crystal  case  method  remark  result
H₂* → 2 H* on Ru(101̄5) with 2.4 nm⁻² of preadsorbed Me-amd  1.69 nm² cell, Me-amd: N,N'-dimethylacetamidinate  rev-vdW-DF2  not checked against measurements; an adsorbed state may be short-lived; it may split as it lands  reaction energy (each species adsorbed separately) -0.74 eV
adsorbed SiHCl₂ on the silicon-terminated (111) surface of NiSi₂ already bearing 1.7 PF₃ per square nanometer  supercell area of 1.15 nm²  r2SCAN+rVV10//rev-vdW-DF2  the same calculation in rev-vdW-DF2 missed its lab check on clean surfaces; an adsorbed state may be short-lived  formation energy (against HCl(g), SiH4(g) and H2(g)) -2.69 eV; change in adsorption energy from the clean surface (positive if weaker) -0.11 eV
α-quartz SiO2(10-10) with 7.6 vicinal silanols per nm²  reaction O-H* + Si2Cl6 → O-Si(SiCl3)Cl2* + HCl (first ligand exchange; SiCl3 = trichlorosilyl), 1.31 nm² cell  transition-state theory on rev-vdW-DF2//r2SCAN+rVV10  r2SCAN+rVV10 missed its lab check on barriers  log10 of the rate of crossing the barrier in s⁻¹ (from the gas at 1 Torr, per free site, 100 °C) -3.4; log10 of the rate of crossing the barrier in s⁻¹ (from the gas at 1 Torr, per free site, 200 °C) -2.8; log10 of the rate of crossing the barrier in s⁻¹ (from the gas at 1 Torr, per free site, 300 °C) -2.4; log10 of the rate of crossing the barrier in s⁻¹ (from the gas at 1 Torr, per free site, 400 °C) -2.1; log10 of the rate constant of crossing the barrier in s⁻¹ (from the adsorbed state, 100 °C) 3.2; log10 of the rate constant of crossing the barrier in s⁻¹ (from the adsorbed state, 200 °C) 5.0
gas-phase oxidative addition RhCp(CO) + PH3 → RhH(PH2)Cp(CO)  -  PBE0-D3(BJ)//ωB97X-D3(BJ)  the same calculation in ωB97M-V missed its lab check on transition metals' reaction enthalpies  reaction enthalpy at 298 K -177.8 kJ/mol